formula & symmetry & system & theory & remark & surface energy [J/m²] \\
\hline
Ca3(AsO4)2 & R-3c & (01-12) surface & DFT (r2SCAN) & perhaps lowered by a distortion & 1.05 \\
GaHf & Cmcm & (010) slab & DFT-PBEsol & - & 1.78 \\
CuNi12VZn2 & P4/mmm & (114) slab & DFT (r2SCAN) & - & 2.09 \\
orthorhombic perovskite calcium hafnate & - & (121) slab & r²SCAN+rVV10 & - & 1.68 \\
Co2RhW & Cmcm & (110) slab & DFT (r2SCAN) & - & 2.43 \\
WC-type ruthenium monoboride & - & (20-21) slab & DFT (r2SCAN) & - & 3.08 \\
Pd3Au3Zn2Al4 & P4/mmm & (100) surface & DFT (r2SCAN) & - & 1.02 \\
KNiH9C2O10 & P-1 & (10-1) surface & r²SCAN+U & - & 0.23 \\
Br3ClTa & C2/m & (40-3) slab & DFT (r2SCAN) & - & 0.04 \\
AlCo3Zr2 & P6_3/mmc & (10-11) slab & DFT (r2SCAN) & - & 2.18 \\
As4Ni5S2 & P-3m1 & (0001) slab, spin-unpolarized & DFT (r2SCAN) & - & 0.10 \\
N7Sc4Ta2 & I4/mmm & (112) slab & r²SCAN+rVV10 & - & 1.66 \\
LaLuSe3 & Cmcm & (130) slab & r²SCAN+rVV10 & - & 0.72 \\
HfI18Mg3Sn4 & P3 & (11-29) slab & DFT (r2SCAN) & - & 0.09 \\
CaCu5-type Fe5Th & - & (30-31) slab & DFT (r2SCAN) & - & 2.02 \\
TeClF5 & P1 & (001) surface & r²SCAN+rVV10 & - & 0.11 \\
beta-W-type InNb3 & - & (111) slab & DFT (r2SCAN) & - & 2.00 \\
Fe3GaMn & P2_1/m & (010) slab & DFT (r2SCAN) & - & 1.91 \\
AgO6V2 & P-1 & (100) slab & r²SCAN+U+rVV10 & - & 0.39 \\
NaSbTe2 & P-3m1 & (10-11) slab & r²SCAN+rVV10 & may be polar & 0.71 \\
ScCu24Al7 & Fm-3m & (331) surface & DFT (r2SCAN) & - & 1.69 \\
GeSe3Th & P2_1/m & (10-1) slab & r²SCAN+D4 & may be polar & 0.20 \\
CeO4Th & P-3m1 & (10-12) slab & r²SCAN+rVV10 & - & 1.19 \\
CuPrS2 & P2_1/c & (011) slab & DFT (r2SCAN) & - & 0.59 \\
Mg2S4Th & Pnma & (101) slab & DFT (r2SCAN) & - & 0.65 \\
TaW2Mo & Immm & (001) surface & DFT (r2SCAN) & - & 3.26 \\
O4PtZn2 & P2_1/m & (011) slab & DFT (r2SCAN) & may be polar & 1.51 \\
Ba3O8Ti2 & Cm & (100) slab & r²SCAN+U+rVV10 & - & 0.71 \\
ErRbSe3Zn & Cmcm & (010) slab & r²SCAN+rVV10 & - & 0.39 \\
MoSiTi2 & F-43m & (110) slab & DFT (r2SCAN) & - & 1.97 \\
α-PtZr & - & (131) slab & DFT (r2SCAN) & - & 1.91 \\
La2O7Pt2 & Fd-3m & (331) slab & DFT-PBEsol & may be polar & 1.20 \\